Calculated properties

| compound | system | method | remark | ⁶⁷Zn quadrupole coupling C_Q (eQV_zz/h) [MHz] | electric-field-gradient (EFG) asymmetry η |
|---|---|---|---|---|---|
| a-InGaZnO4 model prepared by cooling at 270 K/ps | Zn atom (neighbours O at 1.86, 1.87 and 1.89 Å; nearest metal Ga at 2.75 Å; 2.62 Å from the defect) at an O vacancy (charge +2; the missing O was bonded to 1 In and 2 Zn; nearest metals Zn at 2.6 Å, Zn at 2.7 Å, In at 3.1 Å, Zn at 3.5 Å and Ga at 3.6 Å) | HSE06 on r2SCAN geometries | such values missed their lab check; a learned potential made the glass; includes a lasting rearrangement of the glass | 50.6 | 0.40 |